Task: estimate the harmonic transition-state theory on RPBE//rev-vdW-DF2 result for CHNH2(ads) → NH2(ads) + CH(ads) on Ru(10-11).
Answer: log10 of the forward rate constant in s⁻¹ (200 °C) 3.8, log10 of the forward rate constant in s⁻¹ (300 °C) 5.5, log10 of the forward rate constant in s⁻¹ (400 °C) 6.7 and log10 of the backward rate constant in s⁻¹ (300 °C, per site at unit coverages) -5.9

Task: estimate the harmonic transition-state theory on rev-vdW-DF2 result for the reaction MoCp(CO)2* → Mo(CO)2* + (Cp)* on Mo(111) (remark: this method missed its lab check on barriers; DFT didn't follow the whole path).
Answer: log10 of the forward rate constant in s⁻¹ (200 °C) -0.8, log10 of the forward rate constant in s⁻¹ (300 °C) 1.8, log10 of the forward rate constant in s⁻¹ (400 °C) 3.6 and log10 of the backward rate constant in s⁻¹ (300 °C, per site at unit coverages) 1.5

Q: What does harmonic transition-state theory on r2SCAN+rVV10//rev-vdW-DF2 give for the elementary step C2H4* → 2CH2* on the Rh(211) surface (remark: the same calculation in rev-vdW-DF2 missed its lab check on barriers; the slab's lower magnetic state isn't used)?
A: The log10 of the forward rate constant in s⁻¹ (200 °C) is 1.1, the log10 of the forward rate constant in s⁻¹ (300 °C) is 3.2, the log10 of the forward rate constant in s⁻¹ (400 °C) is 4.7, the log10 of the backward rate constant in s⁻¹ (300 °C, per site at unit coverages) is 4.6 and the log10 of the reaction probability per collision from the gas (300 °C) is 0.0.